Calculated properties

* Hf$_{2}$TiC$_{3}$ (#164): r2SCAN enthalpy of formation -1.01 eV/atom